Calculated properties

compound, symmetry, system, theory, remark, result
MgPb3SnS5, "R3m, no. 160", -, PBEsol, -, lowest Γ-point phonon frequency excluding acoustic modes (imaginary reported as negative) 36.06 cm-1
MgZnSe2, Pmn21, "(100) surface, 8.2 Å film", HSE06, -, surface energy per unit area 0.4 J/m²
PdNi4, -, "slab model of the (100) surface, slab thickness ca. 7 Å, Miller indices {211} referred to the underlying cubic lattice", PBEsol+SOC, -, average DOS within approximately ±0.2 eV of the Fermi level 1.737 states/eV per atom; largest local magnetic moment (spin contribution) 0.746 μB; largest orbital moment magnitude on any atom 0.098 μB
La3Bi2Se, P-3m1, -, r2SCAN, -, elastic stiffness c33 82.59 GPa; elastic stiffness c44 47.09 GPa; Poisson's ratio νH in the Hill approximation 0.261; polycrystalline longitudinal sound velocity 3.656 km/s; aggregate shear-wave velocity VS 2.079 km/s; Debye temperature from elastic wave velocities 212.4 K
BaHfWN4, "P21/m, no. 11", "O_N (site 1 of 3), 1 of 16 replaced", AM05, -, theoretical widest gap in the density of states around EF 1.994 eV; theoretical ε(lowest unoccupied) − ε(highest occupied) 0.000 eV
HfWMo2Si8, "Cmmm, no. 65", "V_Si[0] (next to 2 Hf, 1 Mo, 9 Si and 2 W), 24-atom host supercell, chemical potentials taken from the elemental phases", r2SCAN, doubtful: a label or description may not fit the structure that was computed, energy of formation 2.5 eV
germanium diselenide, "C2/m, no. 12", "Cl_Se, 1 of 24 replaced", r²SCAN+D3(BJ), -, lattice parameter a 11.04 angstrom; lattice parameter b 6.135 angstrom; c 6.200 angstrom; average nearest-neighbor distance at the 2-coordinate dopant site 2.451 angstrom; relative change in mean atomic volume -0.908 %
Cu3NiTe2Se2, "Cmm2, no. 35", -, TM, -, average DOS within approximately ±0.4 eV of the Fermi level 0.728 states/eV per atom; mixing energy relative to Cu3NiTe4 and Cu3NiSe4 in the P-43m structure -7.388 meV/atom
Ta2MoSi2C5, "P3m1, no. 156", "V_Si[0] (site 2 of 2), supercell size: 40 atoms", HISS, -, average DOS within approximately ±0.4 eV of the Fermi level 0.334 states/eV per atom
Mg2TaPt3, "P4/mmm, no. 123", -, SCAN+rVV10, -, average DOS within approximately ±0.4 eV of the Fermi level 0.406 states/eV per atom
CoRh7Al8, "Cmmm, no. 65", mid pair, r2SCAN, -, minimum Co–Co separation 4.187 angstrom
MnP-type iron arsenide, -, "(001) face, film 5.9 angstroms in thickness", HSE06, not the ground state, average DOS within approximately ±0.2 eV of the Fermi level 0.189 states/eV per atom; spin polarisation near the Fermi level -22.19 %; largest local magnetic moment (spin contribution) 2.948 μB
MgPd3In3, "R-3m, no. 166", -, r2SCAN, -, lattice parameter a 9.114 angstrom; c 5.554 angstrom
LaPd4Ga, "Cmmm, no. 65", "Pb_Ga, 1 of 6 replaced", HSEsol, -, average DOS within approximately ±0.4 eV of the Fermi level 0.281 states/eV per atom
MnAlSi, P4/nmm, "(001) surface, 5.7 Å film", HSE06, -, average DOS within approximately ±0.2 eV of the Fermi level 0.274 states/eV per atom; spin polarisation near the Fermi level 19.65 %; largest local magnetic moment (spin contribution) 3.511 μB
BaAgAuS2, "C2/m, no. 12", "V_Ag[0], supercell size: 30 atoms", HSE06, -, theoretical widest gap in the density of states around EF 1.815 eV; theoretical ε(lowest unoccupied) − ε(highest occupied) 0.000 eV
ordered Sr1.5Ca0.5Zn, "P4/mmm, no. 123", "(110) face, film 8.2 angstroms in thickness", r2SCAN, -, surface energy per unit area 0.5 J/m²
CrCo2Zn2, "I4/mmm, no. 139", "H_i[0], 25-atom host supercell, chemical potentials taken from the elemental phases", BEEF-vdW, doubtful: it includes the strain energy of another functional's geometry, energy of formation 0.5 eV
V2WSi3Ge3, "C2, no. 5", -, MACE-MPA-0 (machine-learned potential), -, modulus of rigidity (Hill average) 134.3 GPa; modulus of elasticity (Hill average) 329.4 GPa; highest Gamma-point phonon wavenumber of the calculated cell 350.4 cm-1; mixing energy relative to V2WSi6 and V2WGe6 in the C222 structure 28.77 meV/atom; Poisson's ratio νH in the Hill approximation 0.226; polycrystalline longitudinal sound velocity 6.942 km/s
Y2Si2O7, P21/m, "Lu substituting for Y, 1 in 8", HSE06, -, theoretical widest gap in the density of states around EF 7.038 eV; theoretical ε(lowest unoccupied) − ε(highest occupied) 7.038 eV
RbBrCl2, "P63/mmc, no. 194", "Kr_i[0], 32-atom host supercell, chemical potentials taken from the elemental phases", BEEF-vdW, doubtful: it includes the strain energy of another functional's geometry, energy of formation -0.1 eV
CoMoP2, "P63/mmc, no. 194", "Mo_P[0], supercell size: 32 atoms", PBEsol, -, average DOS within approximately ±0.4 eV of the Fermi level 0.393 states/eV per atom
Ru4Ni3, "C2/m, no. 12", "(001) face, film 15.2 angstroms in thickness", LDA, -, average DOS within approximately ±0.2 eV of the Fermi level 1.181 states/eV per atom
KBa2BiO5, "Immm, no. 71", "S_O (next to 1 Bi), 1 of 20 replaced", HSE06, -, theoretical widest gap in the density of states around EF 2.765 eV; theoretical ε(lowest unoccupied) − ε(highest occupied) 2.765 eV
Mo2Rh3Co3, "P-6m2, no. 187", "V_Mo[0] (site 2 of 2), 24-atom host supercell, chemical potentials taken from the elemental phases", PET-OMat-S (machine-learned potential), -, energy of formation 2.5 eV
Ca2PtAu, "Amm2, no. 38", "(010) face, film 7.8 angstroms in thickness", MVS, -, work function φ 3.0 eV
LiNbWO6, P-421m, "(100) surface, 7.0 Å film", PBEsol, -, electron affinity 4.9 eV
neptunium diantimonide, "Cmce, no. 64", "(110) face, film 4.3 angstroms in thickness", SOGGA, -, average DOS within approximately ±0.4 eV of the Fermi level 2.303 states/eV per atom; spin polarisation near the Fermi level 93.71 %; largest local magnetic moment (spin contribution) 3.823 μB
Ti2Pt, "I4/mmm, no. 139", "(100) face, film 11.0 angstroms in thickness", EAM (force field), -, surface energy per unit area 1.8 J/m²
Fe3Ga2, R-3m, "(10-11) surface, 8.3 Å film", r2SCAN, -, average distance from each atom to its closest neighbor 2.447 angstrom; film thickness t from the outermost nuclear positions 7.949 angstrom; minimum atomic pair distance r_min 2.387 angstrom
cobalt tellurite, "Pnma, no. 62", -, CHGNet 0.3.0 (machine-learned potential), not the ground state, atomic volume 12 Å³/atom
barium metavanadate, "C2/m, no. 12", "(010) face, film 5.6 angstroms in thickness", r2SCAN, -, surface energy per unit area 0.2 J/m²